DFT results

1. wurtzite GaN co-doped with Zn (8.33% of cation sites) and Ti (8.33% of cation sites), (0001) film, 0% biaxial strain, one Ga40Zn4Ti4N48 SQS: r2SCAN+rVV10 effective coordination number of nitrogen 4.0, mean N bond length 1.948 Å
2. osmium (Os) (space group P6_3/mmc): TASK (remark: not checked against measurements) G/A (ballistic) across (0001) 1.44 ×10¹⁵ S/m², G/A (ballistic) across (10-10) 1.13 ×10¹⁵ S/m², G/A (ballistic) across (11-20) 1.19 ×10¹⁵ S/m², G/A (ballistic) across (10-11) 1.35 ×10¹⁵ S/m², average Sharvin conductance per unit area over all plane orientations 1.35 ×10¹⁵ S/m²
3. a 5-layer stack of MoSe2 in AbA BcB CaC AbA BcB stacking, sites lettered from the bottom, anions in capitals: HSE06-D3(BJ) on r2SCAN+rVV10 geometries (remark: not checked against measurements) potential step (top vacuum minus bottom vacuum) -190.9 mV, OOP 2D polarization (positive when pointing up) -1.690 pC/m
4. wurtzite GaN alloyed with Sc at 41.7% of the cation sites, +3% biaxially strained (0001) film, disorder represented by a single Ga28Sc20N48 SQS, concerted polarization flip through the flat-layered hexagonal structure: LDA (remark: the same calculation in r2SCAN+rVV10 missed its lab check; real films switch at far lower fields) intrinsic coercive field for forward switching, from the steepest slope of the energy path 11.1 MV/cm, ideal coercive field from the steepest point of the switching energy profile, backward 11.3 MV/cm
5. bare Cu(111) slab, bis(ethylcyclopentadienyl)ruthenium adsorbed on a full inhibitor layer of 1-octanethiol (bound by OctSH → C8H17S* + ½ H2; 6.1 per nm²), less one molecule per cell,, 1.48 nm² supercell: optB88-vdW//r2SCAN+rVV10 (remark: not checked against measurements) E_ads of the molecule (negative = bound) -0.88 eV
6. the reaction Mo(C6H6)2(g) + 6 N2H4(g) → Mo(s) + 12 HCN(g) + 12 H2(g): CCSD(T) with measured sublimation enthalpies ΔH_298K for the reaction 6.83 eV
7. dissociative ionization of gaseous BrF by electron impact to give Br + F⁺ + 2 e⁻: PBE0-D3(BJ)//ωB97X-D3(BJ) (remark: not checked against measurements) thermodynamic energy threshold E_thr at 0 K 19.89 eV
8. 4H-silicon carbide, Au incorporated on the C sublattice (AuC), Wyckoff 2b site, 4-fold coordinated by Si, mean neighbour distance 1.88 Å: r2SCAN r_min(Au–Si), charge state q = +3 2.29 Å, Au displacement from the ideal lattice site, charge state +3 0.00 Å, r_min(Au–Si), charge state q = +2 2.27 Å, Au displacement from the ideal lattice site, charge state +2 0.12 Å, r_min(Au–Si), charge state q = 0 2.22 Å, Au displacement from the ideal lattice site, charge state 0 0.12 Å
9. fluorine adatom on a clean rhenium (0001) surface, areal density of adsorbates: 0.95 nm⁻²: r2SCAN+rVV10 (remark: this method missed its lab check) adsorption energy E_ads (negative = exothermic) -4.45 eV, adsorption energy referenced to half a gas-phase F2 molecule -3.59 eV
10. ζ-niobium(V) oxide, As incorporated on the Nb sublattice (AsNb): r2SCAN arsenic Bader net charge at a total defect charge of +4 2.85 e, arsenic Bader net charge at a total defect charge of 0 2.90 e, arsenic Bader net charge at a total defect charge of -2 1.97 e
11. amorphous InGaZnO_x (In/Ga/Zn molar ratio 2/1/3), O atom (bonded to 3 In and 1 Zn at 1.94 to 2.32 Å), quenched sample no. 1, free of defects: r2SCAN (remark: such values missed their lab check; a learned potential made the glass; the sign means little, as η is near 1) ¹⁷O C_Q 2.16 MHz, quadrupolar asymmetry parameter ηQ 0.96
12. the Σ79 (11 1 6)[11-2] symmetric tilt grain boundary in bcc Ta: LAK + Landauer transport (remark: the same calculation in r2SCAN missed its lab check) resistance–area product (RA) 0.892 fΩ m², mean electron reflectance 59.6 %, Landauer conductance per unit cross-sectional area 0.6681 ×10¹⁵ S/m²
13. gas-phase dissociation Sn(vinyl) → Sn + C2H3: r2SCAN-D4//ωB97X-D3(BJ) (remark: not checked against measurements; an atom's spin-orbit lowering may be too small) dissociation energy at 0 K 2.50 eV
14. zinc-blende gallium(III) arsenide (space group F-43m), Rh incorporated on the Ga sublattice (RhGa): DD-RSH-CAM r_min(Rh–As), charge state q = -2 2.37 Å, Rh displacement from the ideal lattice site, charge state -2 0.24 Å
15. Ga-doped Si3Ge (P-4m2, 1.04% of Si sites substituted, 3.8×10²⁰ cm⁻³), ordered alloy, periodic array of neutral dopants, site beside 2 Si and 2 Ge, at the undoped r2SCAN lattice, site symmetry mm2, no spin-orbit coupling: TASK on r2SCAN geometries (remark: not checked against measurements; another form is close in energy, and other methods may prefer it) dopant-induced VB edge shift (host-core reference) 0.082 eV, unfolded weight at the valence band edge Ev 95 %, fraction of the valence band edge state on gallium 2.9 %, doping-induced conduction band edge shift (aligned at the host cores) 0.032 eV, Bloch character retained by the conduction band edge 99 %, Ga character of the CBM 0.5 %
16. YRu2Si2 (space group I4/mmm): LAK (remark: not checked against measurements) Fermi surface area (both spin channels included) 23.3 Å⁻², vF (Fermi-surface average) 6.00 ×10⁵ m/s, density of states at the Fermi level 0.420 states/(eV atom)
17. fragmentation SiCl3CH3(a) → CH3(a) + SiCl3(a) on (210)-oriented TiSi with silicon termination (axis convention b < c < a): optB88-vdW//rev-vdW-DF2 (remark: not checked against measurements) reaction energy with each species adsorbed separately -0.49 eV
18. Al at the Σ5 (210)[001] symmetric tilt grain boundary in fcc Ir, substituting for Ir, 1.21 solute atoms per nm²: PBEsol + Landauer transport (remark: the same calculation in r2SCAN missed its lab check on pure metals' clean boundaries; may not be converged) impurity-induced excess boundary resistance (resistance × area) 0.111 fΩ m², resistance–area product (RA) 0.559 fΩ m², mean electron reflectance 53.6 %, Landauer conductance per unit cross-sectional area 0.9584 ×10¹⁵ S/m²
19. melt-quenched amorphous InGaZnO4 (quench rate 3 K/ps), Zn atom (with a share of the trapped electrons; neighbours O at 1.95, 1.97 and 2.02 Å; nearest metal Ga at 2.54 Å; 1.49 Å from the defect) at an O vacancy (charge 0; the missing O was bonded to 1 In, 1 Ga and 2 Zn; nearest metals Ga at 1.5 Å, Zn at 1.5 Å, In at 2.2 Å, Zn at 2.5 Å and Zn at 3.6 Å): HSE06 ΔSCF on r2SCAN geometries (remark: not checked against measurements; a learned potential made the glass) Zn 2p core-level shift (CLS) from the mean Zn binding energy in the pristine film -0.01 eV
20. dicobalt hexacarbonyl tert-butylacetylene adsorbed on fluorinated α-Al2O3(0001), with 15.3 bridging F per nm², adsorbed as the whole molecule, 0.73 per square nanometre: r2SCAN+rVV10 surface deformation energy 0.01 eV, adsorbate contribution to the deformation energy 0.01 eV, ΔE_int of the deformed adsorbate and slab -0.70 eV, nonlocal dispersion component of E_ads -0.59 eV
21. V_O with added F near the a-HfO2/a-In2O3 interface, at a depth of 1.0 Å in amorphous HfO2 from interface 1: HISS (remark: one site in one model; a lower structure may be missing; not checked against measurements) fluorine binding energy (positive when bound, relative to the free atom) for EF at the top of the valence band of amorphous In2O3 2.67 eV, F binding energy with EF at midgap of a-In2O3 (free-atom reference, positive = bound) 4.15 eV, binding energy with respect to atomic F (positive = exothermic binding) at EF = EC of amorphous In2O3 5.63 eV
22. gaseous Sn(triaz)2, triaz: 1,3-diisopropyltriazenido: PBE0-D3(BJ) total dipole moment 0.02 D, highest occupied molecular orbital eigenvalue, ε_HOMO -5.88 eV, calculated E_gap (HOMO-LUMO) 5.03 eV, zero-point correction 1073.6 kJ/mol, absolute entropy at 298 K (standard state) 688 J/(mol K), strongest infrared absorption peak, harmonic wavenumber 1453 cm-1
23. gas-phase dissociative electron attachment e⁻ + TiCl3(NEt2) → TiCl3 + NEt2⁻: ωB97M-V//ωB97X-D3(BJ) (remark: not checked against measurements) thermodynamic energy threshold E_thr at 0 K 2.25 eV
24. scandium trialuminide (Al3Sc), (3 3 2) surface, L12 structure, unreconstructed, vicinal to (111), second lowest-energy edge termination in PBEsol at midway chemical potentials, whose least coordinated atom is Sc with 7 neighbours, with 0.33 more Sc atoms per period than the crystal and its terraces would have: PBEsol (remark: not checked against measurements) work function 4.11 eV
25. gas-phase dissociative electron attachment e⁻ + AlPhCl → AlCl + Ph⁻: CCSD(T)//ωB97X-D3(BJ) (remark: not checked against measurements) thermodynamic energy threshold E_thr at 0 K 0.78 eV
26. layered hexagonal AlN doped with 16.7 cat% B, held flat, in-plane lattice fixed to that of wurtzite (0001) at +2% biaxial strain, one Al40B8N48 special quasirandom structure: PBEsol (remark: not checked against measurements) unit-cell edge length a 3.085 Å, c-axis lattice parameter 4.600 Å
27. one Ag atom on free-standing monolayer h-BN with a divacancy: HSE06+rVV10 on r2SCAN+rVV10 geometries (remark: not checked against measurements; leaving the opening costs more) energy barrier for passing through the monolayer from the landing site 0.09 eV
28. gas-phase dissociation i-C3F7I⁺ → CF3CFICF2 + F⁺, parent molecule: heptafluoro-2-iodopropane: ωB97M-V//ωB97X-D3(BJ) (remark: not checked against measurements) dissociation energy D_0 12.45 eV
29. HZO (HfZrO4) (space group Pc), Ti incorporated on the Hf sublattice (TiHf), polar orthorhombic phase, Hf and Zr in alternate (001) planes, charge +1, spin 1/2, about C1 symmetry, nucleus: O with 1 Hf at 2.13 Å, 1 Ti at 2.14 Å, 1 O at 2.29 Å and 1 Zr at 2.29 Å, with the most spin: HSE06 (remark: a lower, rearranged state exists) smallest-magnitude principal value of the ¹⁷O hyperfine tensor 34.3 MHz, ¹⁷O HFC principal value Aii (second largest in magnitude) 36.6 MHz, oxygen-17 hyperfine interaction tensor eigenvalue farthest from zero -248 MHz, core-polarization contribution to the ¹⁷O isotropic hyperfine coupling constant 82.1 MHz
30. gas-phase dissociative ionization e⁻ + SeMe(NHMe) → SeMe⁺ + NHMe + 2 e⁻: r2SCAN-D4//ωB97X-D3(BJ) (remark: not checked against measurements) thermodynamic energy threshold E_thr at 0 K 10.84 eV
31. beta-silicon nitride (space group P6_3/m), Zr incorporated on the Si sublattice (ZrSi), N↑ − N↓ equivalent to 0 μB at q = 0 and 1 μB at q = -1: HSE06 (remark: such energies were too low in their lab check) photon energy of vertical emission on electron capture at charge 0, if radiative 0.52 eV, vertical electron photoionization energy of the defect in charge state -1 2.19 eV, vertical emission energy for radiative hole capture at charge state -1 3.58 eV, vertical hole photoionization energy of the defect in charge state 0 5.25 eV
32. Ca-doped polar orthorhombic HfO2 (Pca2₁) with Ca on 6.25% of cation sites and charge-compensating vacancies on 3.12% of O sites, (111) film, 0% biaxial strain, one Hf30Ca2O62 SQS: r2SCAN+rVV10 (remark: not checked against measurements) mean static dielectric constant at fixed strain 20.7, out-of-plane static relative permittivity of the film, strain-clamped 21.2, direction-averaged optical permittivity 4.61, κ along the long axis a (static, fixed strain) 18.7, static relative permittivity εr along the b axis at constant strain 21.4, low-frequency dielectric constant along [001], the polar axis, at constant strain 22.0